Computed values

At the DFT (r2SCAN) level, an O atom (bonded to 1 In, 1 Ga and 2 Zn; 3.00 Å from the defect) at an O vacancy (charge 0; the missing O was bonded to 2 In, 1 Ga and 1 Zn; nearest metals Ga at 1.7 Å, In at 2.1 Å, In at 2.4 Å, Zn at 2.7 Å and Zn at 2.9 Å) in amorphous 2:1:3 indium-gallium-zinc oxide (remark: such values missed their lab check; a learned potential made the glass; it may ionize in a larger cell) shows a nuclear quadrupole coupling constant C_Q of ¹⁷O of -1.64 MHz and a quadrupolar asymmetry parameter ηQ of 0.28.